Simulation summary

With MACE-MPA-0 (machine-learned potential), we obtain for a F1 Mn1 O3 Sr2(100) slab (P4/nmm) (3.8 Å thin film) (remark: not the ground state) a surface energy of 0.68 J/m^2.
Calculations on the (110) surface of Ba2Cd (I4/mmm) (14.8 Å film) with PBEsol+SOC yield a surface energy of 0.43 J/m^2.
Calculations on the (101) surface of Sr2Cu (I4/mcm) (5.1 Å film) with PET-MAD-S 1.6 (machine-learned potential) yield a surface energy of 0.41 J/m^2.
Calculations on an Au3 Mg1 Zn4(010) slab (C2/m) (9.1 Å thin film) with hybrid DFT (HSE06) (remark: doubtful: it includes the strain energy of another functional's geometry) yield a surface energy of 1.10 J/m^2.